Computed values

Crystal, Space group, Case, Theory, Remark, Result
Fe4CoAl, P4/mmm, -, PBEsol, without LO-TO splitting, highest Γ-point phonon frequency 344 cm-1
La2Ni3AgSi4, P-4m2, "neutral Ag antisite on the La site (Ag(La)), 30-atom cell, from the pure elements", SevenNet-l3i5 (machine-learned potential), -, formation energy E_f 3.30 eV
CuAgBiO4, P-1, -, vdW-DF-cx, doubtful: it includes the strain energy of another functional's geometry, formation energy per atom -0.78 eV/atom
Ca2RhNi3Sb4, C222, -, r2SCAN, -, density of states N(E) averaged over approximately EF ± 0.4 eV 0.573 states/eV per atom